cubic BaAg$_{5}$ (space group F-43m) by r2SCAN meta-GGA -> formation energy -0.1 eV per atom
triclinic SnC$_{7}$Si$_{4}$ (space group P1) by DFT (PBEsol) -> density of states within about 0.4 eV of the Fermi level 0.127 states/eV per atom
monoclinic Ag$_{6}$Ga (space group C2/m) by DFT (PBEsol) -> lowest optical phonon at the zone centre (negative if imaginary) 61.11 cm⁻¹
tetragonal GaAl$_{3}$As$_{2}$Sb$_{2}$ (space group P-4m2) by SCAN (remark: doubtful: it includes the strain energy of another functional's geometry) -> formation energy -0.4 eV per atom
orthorhombic TaNb$_{3}$V$_{4}$Al$_{4}$ (space group Pmm2) by PET-MAD-S 1.6 (machine-learned potential) -> lowest optical phonon at the zone centre (negative if imaginary) 86.43 cm⁻¹
rhombohedral HgCu$_{3}$S$_{3}$Te (space group R3m) by SevenNet-l3i5 (machine-learned potential) -> formation energy -0.1 eV per atom
triclinic Ra$_{3}$Sr$_{3}$Te$_{2}$O$_{4}$ (space group P-1) by mBEEF -> electron effective mass 0.35 electron masses
monoclinic InBiO$_{4}$ (space group P2/c) by M11 (remark: doubtful) -> calculated smallest direct gap 6.393 eV
monoclinic CoAgTe$_{4}$ (space group P2/m), at 1 GPa by HISS -> volume 25 Å³ per atom
tetragonal ScTiNbAu (space group P4mm) by HSE06 hybrid DFT (remark: doubtful) -> mean Fermi velocity 3.874 10⁵ m/s
orthorhombic Gd$_{2}$MnCo$_{2}$ (space group Immm) by r2SCAN meta-GGA (remark: not the ground state) -> formation energy 0.0 eV per atom
CuPt (space group Pmma) by r2SCAN meta-GGA -> density of states within about 0.4 eV of the Fermi level 0.935 states/eV per atom, highest zone-centre vibration of the computed cell 229.0 cm⁻¹